First-principles data

rhombohedral CsPbF3 was studied in r²SCAN, where its ρ equals 5.97 g/cm3, its signed distance to the hull of all other phases (positive above) equals -15 meV/atom and its E_coh equals 3.93 eV per atom. Experimentally, CsPbF3 (Pm-3m) has a density of 6 g/cm³.
Within r2SCAN+rVV10, RbCdSb (P4/nmm) is found to have a magnetization M of 0.00 Bohr magnetons per atom.
Within GGA-PBEsol, LiGaH4 (Cmcm) is found to have an enthalpy of formation of -0.11 eV per atom.
NaCaP (Pmc21) was studied in GGA-PBEsol, where its enthalpy of formation equals -0.78 eV per atom.
Within derived from perturbation theory for the dielectric response (r2SCAN), WS2 (P31m) is found to have a largest principal refractive index of 4.84 and a ⟨Z*⟩(W) of -0.98 e.
Within r2SCAN+rVV10, B2O3 (P63/mcm) is found to have an enthalpy of formation of -2.52 eV per atom. As measured, B2O3 (phase not stated) has a formation enthalpy of -1263.6 kJ/mol (298 K).
Within r²SCAN, SrGa2P2 (P63/mmc) is found to have an electron effective mass for density of states calculations of 1.24 m_0, a smallest principal value of the conduction-band effective mass tensor of 0.25 m_0, an electron effective mass in the heaviest direction of 1.48 m_0, a vertical energy gap from the conduction band edge to the next band up of 0.18 eV, a m*_DOS,h of 0.22 m_0 and a minimum eigenvalue of the hole effective-mass tensor of 0.09 m_0.
Ba2SnI6 (P-3) was studied in r2SCAN+rVV10, where its atomic volume equals 40.4 Å³/atom.
Within r²SCAN, Be2TiO4 (P21212) is found to have a ρ of 3.52 g/cm3, a signed distance to the hull of all other phases (positive above) of 94 meV/atom and an E_coh of 6.41 eV per atom.
Li2HgCl2 (I4/mmm) was studied in r2SCAN+rVV10 with independent particles and HSE06's gap, where absorption reaches 1 per μm (remark: by direct transitions alone, 1.65 eV above the indirect gap), where its photon energy at which the absorption coefficient reaches 1 μm⁻¹ equals 3.40 eV.
Cs2SnH2Cl4 (C2/m) was studied in r2SCAN+rVV10, where its atomic volume equals 28.6 Å³/atom.
In2SbP (R3m) was studied in rev-vdW-DF2, where its atomic volume equals 30.7 Å³/atom.
Within HSE, calcite-type GaBO3 is found to have a calculated direct band gap of 6.26 eV.
Within r2SCAN+rVV10, YSc2Se3Cl3 (P2/c) is found to have an average electron effective mass of 1.84 m_0.
Within r²SCAN, Li2AgCd (Fm-3m) is found to have a ρ of 5.88 g/cm3, a signed distance to the hull of all other phases (positive above) of 17 meV/atom, an E_coh of 1.97 eV per atom and a total DOS at the Fermi energy of 0.32 per eV per atom.
Within r²SCAN, NaHg3 (P63/mmc) is found to have an enthalpy of formation of -0.22 eV per atom.
Within r²SCAN, Hf2Ta3Pd (P4/mmm) is found to have a ρ of 15.00 g/cm3, an E_coh of 7.02 eV per atom and a total DOS at the Fermi energy of 0.82 per eV per atom.
Li2CrI6 (C2/m) was studied in r2SCAN+rVV10 (remark: the magnetic order is undecided), where its largest atomic magnetic moment equals 3.03 μB, its saturation magnetization equals 0.00 T and its energy advantage of parallel spin alignment over the best alternative arrangement equals 0.0 meV per magnetic atom.
Within r²SCAN, ZnGa2Se4 (Pmm2) is found to have an atomic volume of 24.5 Å³/atom.
BiAl2Se4 (P4/nnc) was studied in r2SCAN+rVV10, where its maximum zone-center phonon frequency without the nonanalytic correction equals 449 cm⁻¹, its position of the strongest Raman peak between 120 and 400 cm⁻¹ equals 128 cm⁻¹, its differential Raman cross-section per unit volume of the most intense peak between 120 and 400 cm⁻¹ equals 2391.0 10⁻⁹ per cm and steradian, its differential Raman cross-section per unit volume summed over all non-LO lines between 120 and 400 cm⁻¹ equals 4044.1 10⁻⁹ per cm and steradian and its peak area of the strongest Raman mode in the 120–400 cm⁻¹ region normalized to the area of the entire spectrum equals 37 %.
Within r²SCAN, Ba4NiPtAu2 (Pmm2) is found to have a logarithmic average phonon frequency ω_log in r2SCAN of 6.9 meV and a λ⟨ω²⟩ of 23 meV².
NdRh3P (P4mm) was studied in r2SCAN, with a core hole, where its mean EB(Rh 3d5/2) with the core hole included equals 306.73 eV and its largest Rh 3d5/2 core-level shift between any two sites equals 0.21 eV.
Mg2ScNbO6 (R3) was studied in HSE, where its calculated VBM–CBM gap equals 5.64 eV.
Within anisotropic Eliashberg theory in r2SCAN, IrAs2 (Pa-3) is found to have a superconducting transition temperature from anisotropic Eliashberg theory with the r2SCAN functional of 20.1 K.
K3Ag2Cl5 (Imm2) was studied in r2SCAN, of the electrons alone, at long wavelengths, where its real part of the refractive index equals 1.686 and its refractive index anisotropy (Δn) equals 0.057.
Within r²SCAN, MgRh3Al2 (P-3m1) is found to have a bulk resistivity at room temperature of 2.9 μΩ-cm.
Li2Fe3NiSi2 (P-4m2) (no spin) was studied in r²SCAN, where its ρ equals 6.06 g/cm3, its E_coh equals 3.89 eV per atom and its total DOS at the Fermi energy equals 1.217 per eV per atom.
Rb2TlSbI6 (I4/m) was studied in r2SCAN+rVV10, where its average electron effective mass equals 0.19 m_0.
Within HSE, Sr3Al2O6 (I4/mmm) is found to have a calculated direct band gap of 3.86 eV. As measured, Sr3Al2O6 (Pa-3) has a band gap of 6.3 eV.
Within r2SCAN+rVV10, Li2GeTe2 (Pmn21) is found to have an atomic volume of 23.7 Å³/atom.
Ca2Mn4As3P (P4mm) was studied in r2SCAN+rVV10, where its atomic volume equals 19.5 Å³/atom.
AgLa2O4 (I4/mmm) was studied in r²SCAN, where its magnetization M equals 0.00 Bohr magnetons per atom.